DFT results

* Al3 As1 B2 Ga1 P5 in Cm: WC hole effective mass mh* harmonically averaged over directions 0.326 m_e
* Cu1 I1 in P3m1: LDA hole effective mass mh* harmonically averaged over directions 0.634 m_e [measured: Cu1 I1 (F-43m): hole mass 1.4 m_e (from emission band temperature shift, exciton-electron collision emission)]
* MgCo2S4 in Fd-3m: LDA (remark: doubtful) hole effective mass mh* harmonically averaged over directions 1.499 m_e
* Sc9AlIn2N12 in C2/m: PBE hole effective mass mh* harmonically averaged over directions 0.437 m_e
* Cu6In3ScGa2O12 in P-31m: PBEsol hole effective mass mh* harmonically averaged over directions 2.423 m_e, Cu2InGaO4–Cu2InScO4 mixing energy (P-3m1 endmembers as reference) 7.288 meV atom⁻¹
* HfSn2Se6 in C2/m, sheet, 1 layer: optB88-vdW hole effective mass mh* harmonically averaged over directions 0.290 m_e
* Ga2 Ge1 O8 Zn3 in Cm: PBE (remark: doubtful) hole effective mass mh* harmonically averaged over directions 1.214 m_e
* ordered Cs0.75K0.25Cl in Im-3m: LDA hole effective mass mh* harmonically averaged over directions 1.036 m_e, polycrystalline shear modulus in the Voigt-Reuss-Hill approximation 14.38 GPa, Hill Young's modulus EH 36.31 GPa, highest Γ-point phonon frequency of the simulation cell 148.6 cm^-1, VRH Poisson's ratio 0.263, vL (polycrystal) 3.330 km s⁻¹
* ordered Sc0.6In0.4N in I4/mmm: PBE (remark: doubtful: the gap is so narrow that the bands may be inverted) hole effective mass mh* harmonically averaged over directions 0.477 m_e
* ordered AlSe0.5S0.5 in P63mc, sheet, layer number N = 1: PBE+D3(BJ) (remark: doubtful) hole effective mass mh* harmonically averaged over directions 3.000 m_e
* Ga1 S1 in P-6m2, sheet, layer number N = 1: r²SCAN+rVV10 hole effective mass mh* harmonically averaged over directions 3.432 m_e
* Mg3SnSi2N6 in P31m: PBE+D3 hole effective mass mh* harmonically averaged over directions 1.372 m_e, MgSnN2–MgSiN2 mixing energy (P3m1 endmembers as reference) -45.36 meV atom⁻¹
* Li4Ga2AlInO8 in C2: PBE hole effective mass mh* harmonically averaged over directions 1.794 m_e, Li2GaAlO4–Li2GaInO4 mixing energy (C2221 endmembers as reference) 8.391 meV atom⁻¹
* S2 Se3 Te1 Zn6 in P2: PBE+D3(BJ) hole effective mass mh* harmonically averaged over directions 0.370 m_e
* Ga3 In2 N6 Sc1 in Cm: PW91 hole effective mass mh* harmonically averaged over directions 0.464 m_e
* CdI2-type NiO2: LDA (remark: doubtful) hole effective mass mh* harmonically averaged over directions 3.429 m_e
* Cd3 S3 Se1 Zn1 in Amm2: RPBE hole effective mass mh* harmonically averaged over directions 0.300 m_e
* Br5 Cl5 Cs1 Rb1 Sn4 in P1: PBE (remark: doubtful) hole effective mass mh* harmonically averaged over directions 3.037 m_e
* S1 Se1 W1 in P-3m1, sheet, layer number N = 1: LDA hole effective mass mh* harmonically averaged over directions 0.456 m_e
* InGa3Al2As6 in Pm: PBEsol hole effective mass mh* harmonically averaged over directions 0.102 m_e, In2AlAs3–Ga2AlAs3 mixing energy (Pm endmembers as reference) 8.073 meV atom⁻¹
* Bi1 Sb3 Se2 Te4 in Cm: r²SCAN+D3(BJ) (remark: doubtful: the gap is so narrow that the bands may be inverted) hole effective mass mh* harmonically averaged over directions 0.111 m_e
* ZnF2 in P6222: GLLB-SC hole effective mass mh* harmonically averaged over directions 2.238 m_e
* Zn2CdHgSe4 in P-42m: PBE (remark: doubtful: the gap is so narrow that the bands may be inverted) hole effective mass mh* harmonically averaged over directions 0.076 m_e
* Ge1 Lu2 O7 Si1 in Cm: r2SCAN (remark: doubtful) hole effective mass mh* harmonically averaged over directions 2.962 m_e